Calculated properties

crystal; method; remark; E − E_free atom with the atom fixed at the bottleneck of the widest channel [eV]
single Si atom on free-standing h-BN (monolayer), four-atom vacancy of one N and its three neighbours, 6 rim atoms → O; r2SCAN+rVV10; "not checked against measurements; roughly relaxed, and needn't be a minimum or a saddle"; 0.38